Simulation summary

Calculations on Ba3In2Sn2 (C2/m) with r2SCAN yield a mean interband ε2 from 800 to 2500 nm of 14.
Calculations on MgNi2P (Cmcm, #63) with r2SCAN yield a mean interband ε2 from 800 to 2500 nm of 22.
Calculations on Zr6Zn5Sn (Immm, #71) with r2SCAN yield a mean interband ε2 from 800 to 2500 nm of 36.
With r2SCAN, we obtain for BaPtAl4 (Pmma, #51) a mean interband ε2 from 800 to 2500 nm of 27.
With r2SCAN, we obtain for SrPd2Ag (R-3m, #166) a mean interband ε2 from 800 to 2500 nm of 22.
With r2SCAN+rVV10, we obtain for SrZn3Sb3 (P63/m, #176) a mean interband ε2 from 800 to 2500 nm of 9.9.
Calculations on La2Pd4AgAs3 (P-4m2, #115) with r2SCAN yield a mean interband ε2 from 800 to 2500 nm of 25.
With r2SCAN, we obtain for HfRuGa (P-62m, #189) a mean interband ε2 from 800 to 2500 nm of 32.
Calculations on YFe2B2C (I4/mmm, #139) with r2SCAN yield a mean interband ε2 from 800 to 2500 nm of 32.
Calculations on Nb3MoRu (Cmcm, #63) with r2SCAN yield a mean interband ε2 from 800 to 2500 nm of 46.
Calculations on HfPdZnAl (F-43m, #216) with r2SCAN yield a mean interband ε2 from 800 to 2500 nm of 13.
Calculations on Ba2Mg4AuGe3 (P-4m2, #115) with r2SCAN yield a mean interband ε2 from 800 to 2500 nm of 20.
Calculations on HoMn12 (I-4m2, #119) with r2SCAN yield a mean interband ε2 from 800 to 2500 nm of 34.
With r2SCAN, we obtain for FeNi3P2 (Ibam, #72) a mean interband ε2 from 800 to 2500 nm of 37.
With r2SCAN, we obtain for Y2IrSi3 (Fmmm) a mean interband ε2 from 800 to 2500 nm of 21.
With r2SCAN, we obtain for Pd12CuGa3 (P4/mmm, #123) a mean interband ε2 from 800 to 2500 nm of 57.
With r2SCAN, we obtain for Sc2Ir12Si7 (P-6, #174) a mean interband ε2 from 800 to 2500 nm of 32.
With r2SCAN, we obtain for PrRhC2 (Amm2, #38) a mean interband ε2 from 800 to 2500 nm of 7.9.
Calculations on Nb2VC2 (C2/m, #12) with r2SCAN yield a mean interband ε2 from 800 to 2500 nm of 36.
With r2SCAN, we obtain for Ti4RhIr (P4/mmm, #123) a mean interband ε2 from 800 to 2500 nm of 41.
With r2SCAN, we obtain for Hg (Im-3m) a mean interband ε2 from 800 to 2500 nm of 1.3.
Calculations on YPd6Ge4 (P-6m2, #187) with r2SCAN yield a mean interband ε2 from 800 to 2500 nm of 35.
With r2SCAN, we obtain for Rh4SiAs3 (Pm) a mean interband ε2 from 800 to 2500 nm of 20.
Calculations on Ti5FeCo4 (P4/mmm, #123) with r2SCAN yield a mean interband ε2 from 800 to 2500 nm of 16.